Simulation summary

hexagonal La2O3 (P-3m1), complex formed by yttrium on the lanthanum site and a hydrogen interstitial, charge +1 | DFT (r2SCAN) (remark: such values missed their lab check, which had only other elements) | initial-state La 3d BE shift vs. pristine bulk (one atom at 3.3 Å from the defect center, lower-valued of 2 distinct environments there): 0.07 eV | La 3d BE shift vs. defect-free bulk in the initial-state approximation (single atom 3.3 Å from the defect centre, higher-valued of 2 environments at this distance): 0.17 eV | La 3d XPS binding energy shift from the pristine host (initial-state approximation, one atom 3.4 Å away from the defect center): 0.13 eV | La 3d XPS binding energy shift from the pristine host (initial-state approximation, one atom 3.5 Å away from the defect center): 0.13 eV | La 3d XPS binding energy shift from the pristine host (initial-state approximation, one atom 3.7 Å away from the defect center): 0.33 eV | La 3d XPS binding energy shift from the pristine host (initial-state approximation, one atom 4.1 Å away from the defect center): 0.17 eV
rhombohedral LaAlO3, tin on the aluminum site, charge -1 | DFT (r2SCAN) (remark: such values missed their lab check, which had only other elements) | initial-state La 3d core-level binding-energy shift relative to the perfect crystal, averaged over 2 atoms 3.1 Å from the defect center: -0.44 eV | initial-state La 3d BE shift vs. pristine bulk (2-atom average, 3.4 Å from defect center, 3rd highest value of 3 site types there): -0.59 eV | initial-state La 3d core-level shift (ΔBE) from pristine bulk for one atom in the shell 3.4 Å from the defect center, ranked 2nd of the shell's 3 site classes by decreasing value: -0.40 eV | La 3d binding energy shift from the defect-free crystal in the initial-state approximation, for one atom 3.4 Å from the defect centre (highest value of 3 site types at this distance): -0.34 eV | initial-state La 3d core-level binding-energy shift relative to the perfect crystal, averaged over 2 atoms 3.5 Å from the defect center: -0.21 eV | initial-state Al 2p core-level binding-energy shift relative to the perfect crystal, averaged over 2 atoms 3.7 Å from the defect center: -0.36 eV